DFT-r2SCAN predicts that the VFe4AlSi2 (10-11) surface (#166) (terminated by half a plane of Al over Fe) has an outward displacement of the outermost Al atoms relative to the slab centre of -0.08 Å.
DFT-r2SCAN predicts that the TaCo3 (0001) surface (#166) (terminated by Ta over 3 Co) has an outward displacement of the outermost Ta atoms relative to the slab centre of -0.13 Å.